MgTiAgTl [F-43m], (110) surface, 7.2 Å film by DFT-r2SCAN -> E_surf 0.9 J/m^2
RuIr [P4/mmm], (110) facet, 7.7 Å film by DFT-PBE -> E_surf 3.1 J/m^2
Ga4PAs3 [Cm], (010) facet, 8.0 Å film by PET-OMAD-S+D3(BJ) (machine-learned potential) -> E_surf 1.0 J/m^2
CrTi3ZrN5 [I4mm], (110) facet, 6.4 Å film by DFT-PBEsol -> E_surf 1.3 J/m^2
Ni2P [P-62m], (10-10) surface, 20.1 Å film by DFT-PBEsol -> E_surf 1.5 J/m^2
ZnGeN2 [R3m], (11-20) facet, 9.7 Å film by BLYP (remark: doubtful: it includes the strain energy of another functional's geometry) -> E_surf 1.0 J/m^2
MnP-type CrAs, (010) facet, 7.2 Å film by DFT-r2SCAN (remark: doubtful: it includes the strain energy of another functional's geometry) -> E_surf 1.1 J/m^2
YB6 [Pm-3m], (111) facet, 9.3 Å film by DFT (LDA) -> E_surf 1.7 J/m^2